a-GaZnO (Ga:Zn = 1:1), Zn atom (bonded to 4 O; 3.32 Å from the defect) at interstitial H (charge -1; as H on metal; nearest metals Zn at 1.6 Å, Zn at 1.8 Å, Ga at 3.1 Å, Ga at 3.1 Å and Zn at 3.3 Å)
functional: r2SCAN meta-GGA
remark: not checked against measurements; a learned potential made the glass; usually not the lowest form at this charge; without the cell's charged background, about 0.2 eV higher per unit of positive charge; with the core hole its sign may differ
Zn 1s XPS binding energy shift (initial-state approximation) referenced to the mean of all Zn sites in the defect-free film: 0.19 eV
Zn 1s binding energy shift in the initial-state approximation, relative to the same atom without the defect: -0.26 eV